First-principles data

Calculations on Zn_Al near the a-Al2O3/a-InGa3Zn2O8 interface (2.0 Å from interface 2 in a-Al2O3, coordinated by 4 O) with HISS (remark: one site in one model; involves a charge at which the stack's own anions bond to each other; not converged with the cell's size; the same calculation in HSE06 missed its lab check) yield a +1/-1 CTL referenced to the VBM of amorphous InGa3Zn2O8 of 2.17 eV.